formula & method & remark & top optical phonon [cm-1] \\
\hline
hexagonal close-packed iridium & LDA & without LO-TO splitting & 210 \\